Simulation summary

* dissociation step *CH3C(C)NC → *CH3CC + *CN on the (110) facet of CoAl terminated by both Al and Co: optB88-vdW//rev-vdW-DF2 (remark: not checked against measurements; the program warned about an electronic state) reaction energy at infinite separation of the adsorbed species -0.21 eV
* Si on Mo's site in free-standing monolayer 2H-MoTe2: rev-vdW-DF2 (remark: a lower bound, as the guest's own compounds aren't counted; not checked against measurements) defect formation energy in the neutral charge state, Mo-rich limit, bulk diamond-cubic Si as the Si reservoir 2.85 eV, defect formation energy in the neutral charge state, Te-rich limit, bulk diamond-cubic Si as the Si reservoir 2.32 eV
* a shorted capacitor of tetragonal (P4mm) BaTiO3 (001) between Pt(001) electrodes, 9 cation planes thick, ending in BaO, fcc Pt strained to fit the film, abrupt single-domain model, planes counted from the interface that the polarization points away from: r2SCAN+rVV10 (remark: not checked against measurements) average cation charge from Bader analysis in cation layer 7 1.57 e, average cation charge from Bader analysis in cation layer 8 2.26 e, average cation charge from Bader analysis in cation layer 9 1.54 e
* cuprite (Cu2O), interstitial F: r²SCAN (remark: a lower state may be missing) unpaired-electron count n_unp at a net charge of 0 1, unpaired-electron count n_unp at a net charge of -1 0.0
* transfer of N(CH3)2 from adsorbed Mo(N(CH3)2)(NH3) to the Mo/N-terminated β-Mo2N(001) surface to leave adsorbed Mo(NH3): rev-vdW-DF2 (remark: this method missed its lab check) activation barrier relative to the adsorbed reactant 0.83 eV
* ZrO2 in the polar orthorhombic Pca2_1 phase, (111) thin film under -1% biaxial strain: r2SCAN+rVV10 Bader charge of Zr (average) 2.69 e, Bader charge of O (average) -1.34 e
* amorphous InGaZnO_x (In/Ga/Zn molar ratio 1/2/1), In atom (bonded to 6 O; 2.46 Å from the defect) at interstitial H (charge -1; as a hydroxyl; nearest metals Ga at 2.3 Å, In at 2.5 Å, Ga at 2.6 Å, In at 2.8 Å and Ga at 2.9 Å): LAK on r2SCAN geometries (remark: such values missed their lab check, which had only other elements; a learned potential made the glass; it may ionize in a larger cell; metals trap two of the electrons, and in HSE06 such forms are almost never as stable as charge +1; includes a lasting rearrangement of the glass) ¹¹⁵In NMR quadrupolar coupling parameter C_Q 213 MHz
* amorphous oxide of Ga and Zn in the atomic ratio 2:1, Zn atom (bonded to 4 O; 3.83 Å from the defect) at interstitial H (charge +1; as a hydroxyl; nearest metals Ga at 2.2 Å, Ga at 2.3 Å, Ga at 2.6 Å, Ga at 2.8 Å and Ga at 3.4 Å): r²SCAN (remark: not checked against measurements; a learned potential made the glass; without the cell's charged background, about 0.2 eV higher per unit of positive charge; with the core hole its sign may differ) initial-state Zn 1s binding energy relative to the average for zinc in the defect-free film -0.01 eV, initial-state ΔBE(Zn 1s) vs. the same atom without the defect 0.00 eV
* [Ga(C2H3N3)(H2O)5]³⁺ complex in water, octahedral, singlet, ligand bound by 1 ring N, protonated at ring N; ligand, in any protonation state: 1,2,4-triazole: ωB97M-V/SMD//B3LYP-D4 with 12 explicit outer waters summed IAO partial charge of the outer waters 0.95 e
* SiHF3 on the Mo/Si-terminated (110) surface of tetragonal MoSi2: detailed balance with unit sticking on optB88-vdW//rev-vdW-DF2 (remark: the same calculation in rev-vdW-DF2 missed its lab check on binding energies) log10(k_des/s⁻¹) at 200 °C 5.1, log10(k_des/s⁻¹) at 300 °C 6.9, log10(k_des/s⁻¹) at 400 °C 8.2
* adsorbate-free Ru(0001), N atom (bonded to 2 C, and to Ru of the surface) of intact adsorbed imidazole, surface coverage 0.99 nm⁻²: PBEsol ΔSCF on r2SCAN+rVV10 geometries (remark: not checked against measurements) core-level N 1s binding-energy shift (relative to N bonded to 2 C in gaseous imidazole, after adding the adsorbate-free surface's work function) -1.01 eV
* H2 on the Ni/Si-terminated (111) surface of NiSi: detailed balance with unit sticking on optB88-vdW//rev-vdW-DF2 (remark: the same calculation in rev-vdW-DF2 missed its lab check on binding energies) log10(k_des/s⁻¹) at 200 °C 10.8, log10(k_des/s⁻¹) at 300 °C 10.7, log10(k_des/s⁻¹) at 400 °C 10.7
* amorphous InGaZnO_x (In/Ga/Zn molar ratio 5/1/6), O atom (neighbours Ga at 2.02 Å (which has 4 O), Zn at 2.03 Å (4 O), In at 2.14 Å (5 O), In at 2.15 Å (5 O); 2.39 Å from the defect) at an O vacancy (charge 0; the missing O was bonded to 1 In, 1 Ga and 2 Zn; nearest metals Ga at 1.7 Å, In at 1.8 Å, Zn at 1.9 Å, Zn at 2.8 Å and Zn at 2.9 Å): r2SCAN with half a core hole (remark: such values missed their lab check; a learned potential made the glass) O K-edge XANES onset shift (same atom, with defect minus without) -0.25 eV, defect-induced shift of the same atom's O K-edge absorption centroid -0.14 eV
* Σ77 (8-23)[11-2] symmetric tilt grain boundary in CsCl-type IrAl: r2SCAN + Landauer transport (remark: this method missed its lab check on pure metals' clean boundaries; may not be converged) Sharvin-corrected specific resistance 6.18 fΩ m², 1 − T̄ (T̄ = mean electron transmission probability) 65.9 %, Landauer conductance per unit cross-sectional area 0.1066 ×10¹⁵ S/m²
* F-Si(100) surface (2×1, 1 F on each dimer atom), etch step F2(g) → F (on a further Si and a further Si) + F (on a further Si), with the surface's Si-Si parted (the first reaction of F2 near the C-Si back bond of (*Si)CF3; once the site has reacted with 2 F2; C in place of the reacting Si atom), in-plane cell area of 1.18 nm²: r2SCAN+rVV10 (remark: the saddle may be that of another motion) Δμz per cell (TS − initial surface, z pointing out of the surface) 0.02 e Å, Hirshfeld atomic charge q(Si) of the reacting atom at the TS 0.07 e
* gas-phase dissociation Ru(chd)(CO)3⁺ → Ru(chd)(CO)2 + CO⁺, chd: 1,3-cyclohexadiene: ωB97M-V//ωB97X-D3(BJ) (remark: not checked against measurements) dissociation energy at 0 K 8.47 eV